| Compound | Symmetry | System | Functional | Remark | Lowest plasmon energy (best-conducting or mean polarization) [eV] |
|---|---|---|---|---|---|
| PtMnSi | F-43m | - | r2SCAN, for the best-conducting or the mean polarisation | above a zero of ε1 at 1.76 eV that is too damped to count | 16.84 |
| Pd₃BiTe₂ | P6₃/mmc | wavelength: 1000, thickness: 10 | r2SCAN, for the best-conducting or the mean polarisation | above a zero of ε1 at 4.27 eV that is too damped to count | 16.32 |
| IrLa₂Te | R-3m | - | r2SCAN, for the best-conducting or the mean polarisation | above a zero of ε1 at 0.88 eV that is too damped to count | 12.20 |
| AlZnCuAgSe₄ | I-4 | - | r2SCAN+rVV10, for the best-conducting or the mean polarisation | - | 1.51 |
| Hf5ZrN4 | C2/m | - | r2SCAN, for the best-conducting or the mean polarisation | above a zero of ε1 at 1.47 eV that is too damped to count | 17.82 |
| KLi2Ba3Cu2Po2Te6 | Cmm2 | wavelength: 633, thickness: 10 | r2SCAN, for the best-conducting or the mean polarisation | - | 2.03 |
| Ni₄Mg₄GeSb₃ | P-43m | - | r2SCAN+rVV10, for the best-conducting or the mean polarisation | - | 2.34 |
| Zr₇Al₂MgN₁₁ | Cm | wavelength: 555, thickness: 200 | PBEsol, for the best-conducting or the mean polarisation | above a zero of ε1 at 1.59 eV that is too damped to count | 15.60 |